In2TaTi3C2 [P3m1], (11-20) surface, 7.8 Å film by PBEsol -> surface energy σ 2.5 J/m2
Zn2Pd5Mg [I4/mmm], (100) surface, 6.1 Å film by HSE06 (remark: doubtful: it includes the strain energy of another functional's geometry) -> surface energy σ 1.4 J/m2
KMnCl3 (potassium manganese chloride) [P21/m], (001) surface, 8.0 Å film by r²SCAN (remark: not the ground state) -> surface energy σ 0.1 J/m2
In2AuBa8 [C2/m], (001) surface, 7.6 Å film by HSE06 (remark: doubtful: it includes the strain energy of another functional's geometry) -> surface energy σ 0.5 J/m2
InAg8 [I4/mmm], (100) surface, 13.0 Å film by r²SCAN+D3(BJ)-ATM -> surface energy σ 1.2 J/m2
Sc5SeS5 [C2/m], (100) surface, 16.4 Å film by PBEsol -> surface energy σ 1.6 J/m2
SrCuSeF [P4/nmm], (100) surface, 8.0 Å film by PBEsol -> surface energy σ 0.6 J/m2
CoNi3Al3 [Imm2], (100) surface, 4.0 Å film by MACE-MPA-0 (machine-learned potential) -> surface energy σ 1.8 J/m2
BaIrGa2 [R-3m], (11-20) surface, 8.6 Å film by vdW-DF3-opt1 (remark: doubtful: it includes the strain energy of another functional's geometry) -> surface energy σ 1.1 J/m2
SrMg2O3 [Immm], (010) surface, 6.2 Å film by HISS+SOC (remark: doubtful: it includes the strain energy of another functional's geometry) -> surface energy σ 1.1 J/m2
WUC2 [Pnma], (001) surface, 11.0 Å film by r²SCAN -> surface energy σ 3.2 J/m2
PdIrSi2 [P21/m], (110) surface, 8.8 Å film by PET-OMat-S (machine-learned potential) -> surface energy σ 1.7 J/m2
Cu2Sr3Ge3 [Cmcm], (010) surface, 11.4 Å film by PBEsol -> surface energy σ 0.8 J/m2
Li4OBr2 [I4/mmm], (100) surface, 9.7 Å film by PET-OMat-S (machine-learned potential) -> surface energy σ 0.3 J/m2
Co3NiCu2 [P-6m2], (11-20) surface, 4.9 Å film by r²SCAN -> surface energy σ 2.3 J/m2
BaZnOS [Pca21], (100) surface, 12.5 Å film by GAM (remark: doubtful: it includes the strain energy of another functional's geometry) -> surface energy σ 0.4 J/m2
GaTaO4 (gallium tantalate) [C2/m], (100) surface, 18.0 Å film by r²SCAN -> surface energy σ 1.9 J/m2
IrTi2 [I4/mmm], (100) surface, 6.1 Å film by LDA (remark: doubtful: it includes the strain energy of another functional's geometry) -> surface energy σ 3.2 J/m2
Ru3PtAl4 [R-3m], (11-20) surface, 4.2 Å film by HSE06 (remark: doubtful: it includes the strain energy of another functional's geometry) -> surface energy σ 2.6 J/m2
SnPb4Se2Te3 [I4mm], (100) surface, 8.9 Å film by WC (remark: doubtful: it includes the strain energy of another functional's geometry) -> surface energy σ 0.4 J/m2
NiTiHf2 [P4/mmm], (110) surface, 11.0 Å film by PBEsol -> surface energy σ 1.9 J/m2
AlGaBa [P-6m2], (11-20) surface, 13.3 Å film by PBEsol+D3(BJ) (remark: doubtful: it includes the strain energy of another functional's geometry) -> surface energy σ 1.1 J/m2
Mo8W3Ta [Immm], (001) surface, 14.2 Å film by r²SCAN -> surface energy σ 3.6 J/m2
GaFrS2 [C2/c], (001) surface, 8.2 Å film by PET-MAD-S 1.6 (machine-learned potential) -> surface energy σ 0.4 J/m2